First-principles data

[r²SCAN+rVV10] C6H5AgN2O2S (P212121): N 2p PDOS per atom integrated over occupied states = 3.4, mean energy of the filled nitrogen 2p states measured from the valence band edge = -4.73 eV, H 1s PDOS per atom integrated over occupied states = 0.6, mean energy of the filled hydrogen 1s states measured from the valence band edge = -6.43 eV, S 3p PDOS per atom integrated over occupied states = 3.8, mean energy of the filled sulfur 3p states measured from the valence band edge = -3.69 eV
[r²SCAN] Sc3Co2In (P4/mmm): magnetization M = 0.22 Bohr magnetons per atom